Simulation summary

KFeF3 (Pm-3m); MS-PBEl; density of states within about 0.4 eV of the Fermi level 0.655 states/eV per atom; spin polarisation near the Fermi level -100 %; largest spin moment on one atom 3.718 μB [expt.: ordered moment = 4.4 μB (perovskite, for Fe, neutron diffraction)]
CaMgAuIn (C2/m, #12), (1 1 0) surface plane, 12.4 Å film; LDA; density of states within about 0.2 eV of the Fermi level 0.540 states/eV per atom